Simulation summary

With rev-vdW-DF2//r²SCAN+rVV10, we obtain for the reaction O-H* + InMe3 → O-InMe2* + CH4 (first ligand exchange) on dried amorphous SiO2, with strained, exposed Si and 1.4 free OH per nm² (1.45 nm² cell) (remark: r2SCAN+rVV10 missed its lab check on barriers; may bind too strongly, as part of the slab is held; one patch of a glass that a learned potential made) an activation barrier (from the adsorbed state) of 0.44 eV and an overall barrier (largest rise from any state to a later one, desorption included) of 0.44 eV. With rev-vdW-DF2//r²SCAN+rVV10, we obtain for the reaction MoCl5 → MoCl4* + Cl* (dissociative adsorption) on bare Pt(111) (1.07 nm² cell) (remark: r2SCAN+rVV10 missed its lab check on barriers; its electronic state is in doubt) an activation barrier (from the adsorbed state) of 0.16 eV, a transition-state energy (relative to the separated reactants) of -2.36 eV and a reverse barrier of 0.22 eV. With HSE06-D3(BJ)//r²SCAN+rVV10 with a ωB97M-V cluster correction, we obtain for the etch step (*Si)(*SiH)SiF2 + HF(g) + NH3(g) → (*Si)SiF3 + *SiH2 + NH3(g) (HF breaking the Si-Si chain bond, with NH3 as the proton's relay; once the site has reacted with 1 HF) on Si(110) with a monolayer of H (one on each outermost Si atom) (1.25 nm² cell) (remark: r2SCAN+rVV10 missed its lab check on barriers) an activation barrier (from the adsorbed state) of 0.90 eV. Calculations on the reaction S-H* + InMe3 → S-InMe2* + CH4 (first ligand exchange) on SH/H-terminated Ge(100)-(2×1), one of each per dimer, with all SH groups on the same side of the dimer row (1.28 nm² cell) with r²SCAN+rVV10 (remark: this method missed its lab check on barriers) yield an activation barrier (from the adsorbed state) of 0.60 eV, a transition-state energy (relative to the separated reactants) of -0.15 eV, a reverse barrier (from the adsorbed products) of 2.18 eV and an overall barrier (largest rise from any state to a later one, desorption included) of 0.60 eV. Calculations on the reaction N-H* + InCl3 → N-InCl2* + HCl (first ligand exchange) on β-Si3N4(0001) functionalized with 6.0 NH2 and 6.0 NH per square nanometer (1.50 nm² cell) with HSE06-D3(BJ)//r²SCAN+rVV10 with a ωB97M-V cluster correction (remark: r2SCAN+rVV10 missed its lab check on barriers) yield an activation barrier (from the adsorbed state) of 0.94 eV, a transition-state energy (relative to the separated reactants) of -1.18 eV, a reverse barrier (from an intermediate) of 0.33 eV and an overall barrier (largest rise from any state to a later one, desorption included) of 1.83 eV. With r²SCAN+rVV10, we obtain for the etch step *OH + *OH → *O + H2O(g) (H2O forming from OH and a neighbouring OH; once the site has reacted with 2 HF) on pristine (1-102) facet of α-Al2O3 (1.22 nm² cell) (remark: not checked against measurements; the initial surface may have a lower form) an activation barrier of 1.66 eV. Calculations on the reaction Ti-O + CH3OH → Ti-OCH3 + H-O of one molecule with one Ti-O bond in TiO2 glass (at one 1.95 Å bond picked as typical, with the attacked Ti bonded to 6 O, and the leaving O to 3 Ti at angles of 107° and 135° to the bond) with r²SCAN on r²SCAN+rVV10 geometries (remark: barely checked against measurements; a learned potential made the glass; other bonds change too; probably about 0.2 eV too low, to judge by coupled cluster on molecules; the search is unsure in glasses with a metal; includes the molecule's move from another atom, where it may react more easily; the attacked bond doesn't fully break; a higher saddle may lie on the way) yield an activation barrier (from the molecule's lowest state beside the bond) of 0.97 eV. Calculations on the reaction SiH2Cl* + H* → SiH2* + HCl(g) (elimination from an adsorbed fragment; the group's Cl leaves with the other site's H) at two bonded surface atoms (Si-SiH2Cl and C-H) on 4H-SiC(11-20) passivated with hydrogen except at the sites involved (1.07 nm² cell) with rev-vdW-DF2//r²SCAN+rVV10 (remark: not checked against measurements; the reference surface relaxed to a lower form) yield an activation barrier of 3.49 eV and a reverse barrier (from the adsorbed products) of 0.75 eV. With RPBE//r²SCAN+rVV10, we obtain for the etch step *Al + *NH + HF(g) + HF(g) → *Al-F + *NH-H + HF(g) (HF splitting its H-F bond over Al and NH, with a second HF as the proton's relay) on (10-10) surface of AlN with one NH2 bonded to each outermost aluminum atom and one H to each outermost nitrogen atom (0.93 nm² cell) (remark: not checked against measurements; a higher saddle may lie on the way; other bonds change too; the saddle covers only a later part of the step) an activation barrier (from the start of the path) of 0.72 eV, a transition-state energy (relative to the separated reactants) of -0.68 eV and an overall barrier (largest rise from any state to a later one, desorption included) of 1.28 eV.